First-principles data

Q: What does r2SCAN+rVV10 give for Cs2Li2HfSe4 in C222?
A: The electron effective mass along a is 0.72 mₑ, the me* along c is 0.92 mₑ and the effective mass of electrons along the crystallographic b axis is 1.5 mₑ.

Task: estimate the r2SCAN+rVV10 result for the sodium yttrium iodide NaYI4 in No. 10.
Answer: effective mass of electrons along the crystallographic b axis 0.35 mₑ, electron effective mass m* along a direction tilted 10° from the reciprocal axis a* 20 mₑ and me* (10° from [001]) 45 mₑ

Task: estimate the r2SCAN+U result for Ag5Ni2F12 in C2/m.
Answer: effective mass of electrons along the crystallographic b axis 1.2 mₑ, me* (16° from [001]) 13 mₑ and electron effective mass m* along a direction tilted 16° from the reciprocal axis a* 38 mₑ

Q: What does r2SCAN+rVV10 give for C18H20Ag2N4O6S2 in No. 2?
A: The electron effective mass at 16° from [1−10] is 7.9 mₑ and the electron effective mass at 18° from [110] is 13 mₑ.